| crystal | symmetry | case | functional | remark | result | measured |
|---|---|---|---|---|---|---|
| CdNiSe2 | R3m | - | DFT-PBE | - | lowest zone-center optical phonon frequency (negative if imaginary) 38.39 1/cm | - |
| Cd2Zn2SeTe3 | R3m | - | SevenNet-l3i5 (machine-learned potential) | - | elastic constant C44 13.16 GPa | - |
| TaNb3O8 | Cmmm | (010) surface, 10.5 Å film | DFT (LDA) | doubtful: it includes the strain energy of another functional's geometry | γ_surf 1.24 J/m² | - |
| matlockite-type BaFCl | - | (100)-oriented surface, film thickness 11.1 Å | HSE06@PBE | - | valence band maximum below the vacuum level 7.14 eV | - |
| Ga3As2Sb | Imm2 | (100) surface, 6.2 Å film | DFT-PBEsol | - | EA 4.80 eV | - |
| Ti8C3N | C222, No. 21 | - | DFT-PBEsol | - | mass density 4.663 g/cm3; mean nearest-neighbour distance 2.070 Å; unit-cell edge length a 5.916 Å; lattice parameter b 8.802 Å; lattice parameter c 5.922 Å; average nearest-neighbor distance around N (CN = 6) 2.076 Å | - |
| AlScYN3 | P3m1, No. 156 | (11-20)-oriented surface, film thickness 7.9 Å | DFT (LDA) | - | mean nearest-neighbour distance 2.046 Å; height difference between the highest and lowest nuclei in the film 6.817 Å; shortest interatomic distance 1.857 Å | - |
| Sn3SiC4 | P-43m | - | LAK | - | formation energy per atom 0.56 eV atom⁻¹ | - |
| H2PbFe2As2O10 | C2/m, No. 12 | Pt incorporated on the Fe sublattice (Pt_Fe), x_Pt = 25% | revPBE | not the ground state | net magnetic moment of the simulation cell (spin only) 14 Bohr magnetons; largest single-site spin moment (m_max) 3.973 Bohr magnetons | - |
| AlGa5P2As4 | R3, No. 146 | neutral As vacancy (V_As) (next to 1 Al and 3 Ga), 24 atoms per supercell, pure elements as reference | DFT (LDA) | doubtful: it includes the strain energy of another functional's geometry | formation enthalpy 3.40 eV | - |
| Ti2SiGe3 | C2 | (100) surface, 4.3 Å film | DFT-r2SCAN | doubtful: it includes the strain energy of another functional's geometry | γ_surf 1.23 J/m² | - |
| AlB2-type ZrB2 | P6/mmm | (11-20) surface, 6.3 Å film | DFT (LDA) | doubtful: it includes the strain energy of another functional's geometry | γ_surf 3.96 J/m² | - |
| SbNbN2Cl2 | R3m | sheet, 1 layer | PBE+D3(BJ) | - | cleavage energy 0.29 J/m² | - |
| In9Mg2La | P-3m1, No. 164 | - | DFT-PBE | - | electronic density of states near the Fermi level (within about 0.4 eV) 0.557 states/eV per atom; ω_max(Γ) of the simulation cell 147.0 1/cm; mixing enthalpy with respect to Pm-3m LaIn3 and Pm-3m MgIn3 43.40 meV/atom | - |
| Al3InO6 | R3, No. 146 | Sn incorporated on the In sublattice (Sn_In), 1 out of 4 | SevenNet-0 (machine-learned potential) | - | substitution energy 0.85 eV | - |
| Mo3WS4Te4 | P3m1, No. 156 | neutral Te vacancy (V_Te) (site 3 of 4), 36 atoms per supercell, pure elements as reference | PET-OMAD-S (machine-learned potential) | doubtful: it includes the strain energy of another functional's geometry | formation enthalpy 2.44 eV | - |
| MgPbO2 | P4mm | - | r²SCAN+rVV10 | - | volume per atom 17.2 Å³/atom | - |
| PtNiGeSi | P4mm | - | DFT-PBEsol | - | unit-cell edge length a 3.357 Å; lattice parameter c 4.852 Å; mass density 10.77 g/cm3; mean nearest-neighbour distance 2.349 Å; shortest interatomic distance 2.344 Å | - |
| ZnCdSeTe | R3m, No. 160 | neutral Se-on-Te antisite (Se_Te), 28 atoms per supercell, pure elements as reference | DFT-PBE | doubtful: it includes the strain energy of another functional's geometry | formation enthalpy -0.76 eV | - |
| titania-II | - | (001)-oriented surface, film thickness 7.3 Å | MACE-MPA-0 (machine-learned potential) | - | γ_surf 0.94 J/m² | TiO2 (rutile, P42/mnm): mean surface energy = 2.2 J/m² (anhydrous surface) |
| CrFeCoSi | F-43m | - | DFT-PBE | doubtful | electronic density of states near the Fermi level (within about 0.2 eV) 0.859 states/eV per atom; avg. Fermi velocity vF 1.659 10⁵ m/s; spin polarization near the Fermi level 29.41 %; largest single-site spin moment (m_max) 2.333 Bohr magnetons | - |
| Cd4MgSSe4 | Imm2, No. 44 | (100)-oriented surface, film thickness 4.3 Å | DFT-PBEsol | - | γ_surf 0.33 J/m² | - |
| K2TaBiO6 | Fm-3m | - | SevenNet-l3i5 (machine-learned potential) | - | bulk modulus B 126 GPa | - |
| CuAgO4 | Imma, No. 74 | (110)-oriented surface, film thickness 8.1 Å | DFT-PBEsol | - | γ_surf 0.03 J/m² | - |
| Sn2PbSiGe4 | Pm | - | DFT-r2SCAN | - | electronic density of states near the Fermi level (within about 0.4 eV) 0.083 states/eV per atom | - |
| Mg2SrN2 | P-3m1, No. 164 | (11-20)-oriented surface, film thickness 3.6 Å | DFT-PBE | - | γ_surf 1.16 J/m² | - |
| Fe7Ta6 μ phase | - | - | DFT-r2SCAN | doubtful | volume per atom 14.3 Å³/atom | - |
| MgAgAs-type PtTiGe | - | (110)-oriented surface, film thickness 4.2 Å | PET-OMAD-S (machine-learned potential) | - | γ_surf 1.93 J/m² | - |
| AlB3P4 | P-43m, No. 215 | - | SevenNet-l3i5 (machine-learned potential) | - | bulk modulus B 187 GPa | - |
| NaCl-type lithium iodide | - | (110)-oriented surface, film thickness 17.0 Å | r²SCAN+D3(BJ) | - | EA 1.71 eV | LiI (Fm-3m): electron affinity = 1.4 eV |
| polar orthorhombic zirconium oxide | - | (100)-oriented surface, film thickness 7.9 Å | DFT-PBEsol | doubtful: the cells may differ in a second way, such as a distortion that only some of them made, so their differences needn't come from the stated change | valence band maximum below the vacuum level 7.34 eV | - |
| HfTiN2 | C2/m | W substituting for Hf, 25% W | DFT-PBEsol | - | electronic density of states near the Fermi level (within about 0.4 eV) 0.367 states/eV per atom | - |